First-principles data

At the r²SCAN level, Sb substituting for Cu at the Σ5 (310)[001] symmetric tilt grain boundary in fcc Cu (one Sb atom per 0.20 nm² of boundary, pulled along its normal at 0 K with the lateral lattice held, 40-site bicrystal 3.6 Å across at its narrowest with boundaries 12 Å apart, strain counted from the clean bicrystal's length) shows a distance between the Cu-Cu neighbours that the load stretches most (at the highest stress) of 3.73 Å, a radius of the largest void, to the nearest nucleus (at the highest stress) of 2.2 Å and a largest lateral slip between neighbouring atoms (at the highest stress) of 0.6 Å.